InGaZnO4 in a low-density amorphous state at 5.24 g/cm³, O atom (neighbours In at 2.10 Å (which has 4 O), In at 2.12 Å (5 O), In at 2.16 Å (5 O); 2.36 Å from the defect) at interstitial H (charge 0; as H on metal; nearest metals In at 2.3 Å, Ga at 3.1 Å, In at 3.1 Å, Zn at 3.2 Å and In at 3.2 Å) by DFT (r2SCAN) (remark: a learned potential made the glass; this form is never the stable one in HSE06) => isotropic hyperfine interaction constant of the ¹⁷O nucleus -25.4 MHz, principal value of A(¹⁷O) with the smallest magnitude -13.3 MHz, principal ¹⁷O hyperfine coupling constant of intermediate magnitude -13.5 MHz, largest-magnitude principal value of the ¹⁷O hyperfine tensor -49.5 MHz